Computed values

DFT (PBEsol) predicts that tetragonal TaVMn4Ga2 (I4/mmm) (remark: doubtful) has an E_form of -0.2 eV/atom.